Simulation summary

* trigonal CdZn5S5Se (P3m1): HSE06@PBE theoretical bandgap energy 2.20 eV
* cubic Mn3Fe5 (Im-3m): PBE atomic volume 11.1 Å3/atom
* rhombohedral LiHTa2O6 (R3): PBE0@PBE theoretical lowest direct bandgap 6.150 eV
* tetragonal ordered PbZr0.5Ti0.5O3 (I4/m), (001) in-plane biaxial strain of +2.4%, no out-of-plane cell relaxation: PBEsol nearest-neighbor distance averaged over all atoms 2.139 angstrom, minimum distance from Pb to its nearest neighbors 2.685 angstrom, first-shell Pb bond distance (max.) 3.093 angstrom
* rhombohedral ordered SnSi1.5Ge1.5C (R3m), biaxially strained by -2.4% in the (0001) plane: SevenNet-l3i5 (machine-learned potential) (remark: doubtful: it relaxed to a cell whose proportions differ from the given one's by over 8%) atomic volume 18.8 Å3/atom
* rhombohedral mercury(II) chloride (HgCl2) (R-3m): rev-vdW-DF2 theoretical bandgap energy 1.84 eV; vs measured: HgCl2 (Pnma): band gap 4.4 eV
* orthorhombic ordered ZnSe0.2Te0.8 (Imm2): PET-OMat-S+D3(BJ) (machine-learned potential) atomic volume 27.0 Å3/atom
* orthorhombic AlB5N6 (Amm2), under 3 GPa pressure: GFN1-xTB (tight binding) average electron effective mass 0.75 mₑ